Simulation summary

Task: estimate the r2SCAN+rVV10 result for an antiparallel MgBr$_2$/HfSe$_2$ heterobilayer (MgBr$_2$ on top) at the midpoint between the AbC AcB and AbC BaC stackings (stacking listed bottom to top, anions in uppercase, layers strained to a common in-plane lattice constant) (remark: not checked against measurements).
Answer: relative stacking energy (AbC AcB set to zero) 14.87 meV per unit cell, vdW gap d$_{vdW}$ (atomic plane to atomic plane) 3.367 Å and potential step (top vacuum minus bottom vacuum) 92.9 mV

Q: What does GGA-PBEsol give for wurtzite GaN with Mg on 25% of the cation sites and W on 8.33% of the cation sites (stress-free, one quasi-random Ga32Mg12W4N48 cell, lowest unconstrained path found for polarization reversal in 48 formula units) (remark: not checked against measurements)?
A: The energy barrier to polarisation reversal, ΔE$_b$ is 102.2 meV per formula unit.

Q: What does r²SCAN give for an O atom (bonded to 3 In and 1 Ga; 2.83 Å from the defect) at an O vacancy holding one H (charge +1; as H on metal; the missing O was bonded to 2 In and 1 Ga; nearest metals Ga at 1.8 Å, In at 2.2 Å, In at 2.3 Å, In at 3.6 Å and Ga at 3.7 Å) in amorphous In-Ga-Zn oxide (In:Ga:Zn = 3:2:1) (remark: not checked against measurements; a learned potential made the glass; without the cell's charged background, about 0.2 eV higher per unit of positive charge; with the core hole its sign may differ)?
A: The initial-state oxygen 1s core-electron binding energy minus its mean value in the film without defects is 0.97 eV and the defect-induced initial-state shift in the O 1s binding energy of the same atom is 0.34 eV.

Q: What does RPBE on rescaled r2SCAN geometries give for a freestanding [0001]-oriented nanowire, 1.02 nm in diameter, of ditantalum nitride (#164) (30 atoms per unit cell, composition Ta$_{20}$N$_{10}$, T = 300 K, transport along the wire axis) (remark: not checked against measurements; functionals differ widely on its moments; another spin state competes)?
A: The Sharvin conductance is 3.05 G₀, the specific ballistic conductance G$_b$/A is 0.284 ×10¹⁵ S/m², the bulk-normalized ballistic conductance per area is 0.318, the bulk-normalized conductivity (CRTA, same τ as bulk) is 0.0588 and the percentage of ballistic conductance carried by majority-spin electrons is 41 %.

Task: estimate the PBEsol at r2SCAN's lattice result for a Mg–vacancy defect pair (Mg$_{Si}$–V$_{C}$) in 4H-silicon carbide (4H polytype, charge 0, Cs symmetry, local vibrational mode: the 3rd highest of 3, mostly of atoms other than the defect's Mg, in a phonon gap) (remark: its lab check passed, but had no case like this).
Answer: harmonic wavenumber 673 1/cm

Q: What does harmonic transition-state theory on r2SCAN+rVV10//rev-vdW-DF2 give for the reaction Si2Cl6* → 2 SiCl3* on Si-terminated C54-TiSi2(111) precovered with 3.3 (Cp) per nm² (in-plane cell area 1.82 nm²) (remark: the same calculation in rev-vdW-DF2 missed its lab check on clean surfaces' barriers; only an estimate, as no saddle converged; may be too fast, as any rise to the separated fragments isn't counted)?
A: The log10 k$_f$(200 °C) in s⁻¹ is -12.9, the log10 k$_f$(300 °C) in s⁻¹ is -8.1, the log10 k$_f$(400 °C) in s⁻¹ is -4.7 and the decadic logarithm of the reactive sticking coefficient at 300 °C in the absence of blocking by the layer is -20.4.

Q: What does one-shot HSE06 on r2SCAN+rVV10 orbitals and geometries give for a wurtzite AlN (0001) slab model (space group P63mc, 7 cation layers, no substrate) (p(2×2), +P face capped with 3 OH⁻ and −P face with 3 H⁺, 1 Ga on Al sites per 33 Å², dopants in the central layers) (remark: not checked against measurements; sensitive to the arrangement of H; the k-mesh can miss a band edge)?
A: The ionization energy at the positive polar face is 6.02 eV, the E$_{vac}$ − E$_{VBM}$ at the negative polar surface is 4.23 eV, the P+ surface electron affinity is 2.61 eV, the EA of the negatively polarized surface is 0.82 eV and the calculated energy band gap (counting any surface states) is 3.41 eV.

Q: What does r²SCAN give for an O atom (bonded to 1 In and 2 Ga; 3.21 Å from the defect) at an O vacancy with one H 3.0 Å away (charge -1; as H on metal; the missing O was bonded to 2 Ga and 1 Zn; the metals nearest to the vacant site are Zn at 1.8 Å, In at 2.0 Å, In at 2.5 Å, Ga at 3.3 Å and Ga at 3.5 Å) in amorphous InGaZnO_x (In/Ga/Zn molar ratio 2/3/1) (remark: such values missed their lab check; a learned potential made the glass; metals trap two of the electrons, and in HSE06 such forms are almost never as stable as charge +1; includes a lasting rearrangement of the glass)?
A: The ¹⁷O quadrupole coupling constant (C_Q) is 4.34 MHz and the quadrupolar asymmetry parameter η$_Q$ is 0.77.

Q: What does PBEsol on r2SCAN geometries give for one additional Rh atom in an amorphous SiOₓ network with x = 1.5 (average of the lowest-energy sites of the cells) (remark: not checked against measurements; the glass is a bond-switching model)?
A: The (0/+) defect level above the top of the valence band is 1.14 eV and the (−/0) defect level above the top of the valence band is 1.37 eV.

Q: What does r²SCAN give for hydrogen interstitial defect in amorphous In-Al-Zn oxide of metal composition In:Al:Zn = 3:1:2 (total charge -1, r(H–In)₁ = 1.86 Å, r(H–In)₂ = 1.97 Å, r(H···O) = 2.87 Å to the nearest O) (remark: a learned potential made the glass; this method's wavenumbers just missed their lab check)?
A: The maximum harmonic vibrational wavenumber of H is 1438 1/cm and the net Bader charge of H is -0.45 e.

Q: What does r2SCAN ΔSCF on r2SCAN+rVV10 geometries give for a C atom (bonded to 3 H and Si; C-Si 1.89 Å) of intact adsorbed SiMe3(NEt2) on Ru(0001) slab with an ordered (2×2) overlayer of O adatoms in threefold hcp positions (¼ monolayer) (surface concentration Γ = 0.99 nm⁻²) (remark: not checked against measurements)?
A: The core-level C 1s binding-energy shift (relative to C bonded to 3 H and Si in gaseous SiMe3(NEt2), after adding the adsorbate-free surface's work function) is -0.77 eV.

Q: What does r²SCAN give for an O atom (bonded to 3 Ga; to 2 Ga without the defect; 3.96 Å from the defect) at interstitial H (charge +1; as a hydroxyl; nearest metals Ga at 2.4 Å, Ga at 2.5 Å, Ga at 2.9 Å, In at 3.0 Å and Ga at 3.1 Å) in a-InGaO (In:Ga = 1:5) (remark: such values missed their lab check; a learned potential made the glass; includes a lasting rearrangement of the glass)?
A: The ¹⁷O quadrupole coupling constant (C_Q) is 5.36 MHz and the quadrupolar asymmetry parameter η$_Q$ is 0.35.

Q: What does r2SCAN on HSE06 geometries give for a C–C defect pair (C$_{O}$–C$_{O}$) in β-gallia (#12) (charge +1, spin 1/2, on the O site with 3 Ga at a mean 1.91 Å and the O site with 3 Ga at a mean 1.91 Å, about Ci symmetry, nucleus: O with 3 Ga at 1.81 to 1.95 Å, 3.36 Å from the atom with the most spin, mean of 2 alike)?
A: The C$_Q$(¹⁷O) is 6.60 MHz and the Voronoi atomic spin population ρ is 0.017 electrons.

Task: estimate the PBE0-D3(BJ)/SMD//B3LYP-D4 result for the aqueous reaction S(O)2(OH)(OOH) + H16Si10 (SMILES [SiH2]1[SiH]2[SiH2][SiH]3[SiH2][SiH]1[SiH2][SiH]([SiH2]2)[SiH2]3) → H2SO4 + H16OSi10 (SMILES O[Si]12[SiH2][SiH]3[SiH2][SiH]([SiH2][SiH]([SiH2]3)[SiH2]1)[SiH2]2) (undissociated molecules at 1 mol/L in pure water, no explicit solvent) (remark: checked against only a few measurements).
Answer: Gibbs free energy of reaction at 25 °C -411.1 kJ mol⁻¹

Q: What does harmonic transition-state theory on RPBE//rev-vdW-DF2 give for the reaction Si2Cl6* → SiCl2SiCl3* + Cl* on Ni/Si-terminated NiSi(111) precovered with 6.9 CO per nm² (1.16 nm² cell) (remark: the surface itself rearranges; the barrier may be too low, as DFT didn't follow the whole path; may be too fast, as any rise to the separated fragments isn't counted; the reactant is unbound in this method, so this means little)?
A: The log10 k$_f$(200 °C) in s⁻¹ is -5.3, the log10 k$_f$(300 °C) in s⁻¹ is -2.1 and the log10 k$_f$(400 °C) in s⁻¹ is 0.1.

Task: estimate the RPBE result for lattice diffusion of Si in W (remark: the same calculation in r2SCAN missed its lab check).
Answer: vacancy-mediated migration barrier of substitutional Si on W sites, as an Si–vacancy pair 1.79 eV

Q: What does HSE give for a N–N defect pair (N$_{O}$–N$_{O}$) in tetragonal rutile stannic oxide (charge -1, spin 1/2, about Cs symmetry, nucleus: N with 3 Sn at 2.01 to 2.02 Å, part of the defect, 3.32 Å from the atom with the most spin)?
A: The ¹⁴N A-tensor eigenvalue of smallest magnitude is 0.72 MHz, the nitrogen-14 hyperfine interaction tensor eigenvalue with the middle absolute value is 0.77 MHz, the A(¹⁴N) principal value (largest in magnitude) is 8.50 MHz and the core polarisation term of the ¹⁴N isotropic HFCC is -2.56 MHz.

Task: estimate the DD-PBE0 on HSE06 geometries result for interstitial Ir in beta-Si3N4 (P63/m) (charge 0, spin 1/2, about C1 symmetry).
Answer: integrated spin density summed over all Ir sites 0.80 electrons, integrated spin density summed over all N sites 0.20 electrons and integrated spin density summed over all Si sites 0.00 electrons

Q: What does r2SCAN+rVV10 give for the reaction Ge-Ge + H2O → Ge-OH + H-Ge of one molecule with one Ge-Ge bond in amorphous GeSe (at one 2.56 Å bond picked as typical, with the attacked Ge bonded to 1 Se and 2 Ge, and the leaving Ge to 1 Se and 3 Ge at angles of 98°, 128° and 132° to the bond) (remark: a learned potential made the glass; other bonds change too; includes a lasting rearrangement of the glass)?
A: The zero-point vibrational energy correction for the pre-reactive complex with respect to the separated molecule and glass is 0.06 eV.

Task: estimate the r2SCAN+rVV10 result for an O atom (in C5HF6O2; bonded to C, and to Zn of the surface) of reacted hexafluoroacetylacetone (enol) (split into C5HF6O2 (on Zn) and H (on O)) on fluorinated wurtzite ZnO(10-10), with 11.9 F per nm² (coverage 0.75 per nm²) (remark: the surface is metastable, as it has a lower form; other products may be lower).
Answer: oxygen–carbon bond length 1.26 Å, adsorbate–substrate bond distance d(O–Zn) 2.13 Å and height along the surface normal, measured from the adsorbate-free slab's topmost heavy atom -0.3 Å

Q: What does ωB97M-V//ωB97X-D3(BJ) give for the gas-phase ligand exchange Ir(acac)3 + BH3 → IrH(acac)2 + BH2OC(CH3)(CHC(CH3)(O)) (acac: acetylacetonate) (remark: not checked against measurements)?
A: The singlet TS enthalpy at 298 K with respect to the isolated reactants (step 1 of 2) is 17.7 kJ mol⁻¹.

Task: estimate the r²SCAN result for an O atom (bonded to 1 In and 2 Ga; 2.72 Å from the defect) at interstitial H (charge -1; as a hydroxyl; nearest metals Ga at 2.4 Å, Ga at 2.5 Å, Ga at 2.5 Å, In at 2.9 Å and Ga at 3.2 Å) in a-InGaO (In:Ga = 1:2) (remark: such values missed their lab check; a learned potential made the glass; metals trap two of the electrons, and in HSE06 such forms are almost never as stable as charge +1).
Answer: ¹⁷O quadrupole coupling constant (C_Q) -6.17 MHz and quadrupolar asymmetry parameter η$_Q$ 0.89

Task: estimate the r²SCAN result for Y diffusing by the vacancy mechanism in tantalum mononitride (#189) (on the Ta sublattice, in a pair with one Ta vacancy).
Answer: net atomic charge of Y from Bader analysis, lowest-energy state 1.76 e, magnetic moment of Y in the lowest-energy state 0 μB, ground-state relaxation volume 3.3 Å3, minimum Y-N distance in the ground state 2.27 Å and minimum Y-Ta distance in the ground state 2.93 Å

Task: estimate the r²SCAN result for an O atom (bonded to 1 Ga and 3 Zn; 2.41 Å from the defect) at an O vacancy (charge 0; the missing O was bonded to 2 In and 2 Zn; nearest metals In at 1.5 Å, Zn at 1.8 Å, Zn at 2.2 Å, Ga at 3.0 Å and In at 3.1 Å) in amorphous In-Ga-Zn oxide (In:Ga:Zn = 1:1:4) (remark: not checked against measurements; a learned potential made the glass; with the core hole its sign may differ).
Answer: initial-state oxygen 1s core-electron binding energy minus its mean value in the film without defects 0.65 eV and defect-induced initial-state shift in the O 1s binding energy of the same atom 0.72 eV